Cu2ZnSnS3Se in P1, P1 order with 42% unlike pairs | SevenNet-l3i5+D3(BJ) (machine-learned potential) | energy relative to the P1 order with 50% unlike pairs 0.883 meV/atom
InGa3Al2P2As4 in #1 | DFT-PBE (remark: doubtful: it includes the strain energy of another functional's geometry) | energy relative to the P1 order with 50% unlike pairs 1.437 meV/atom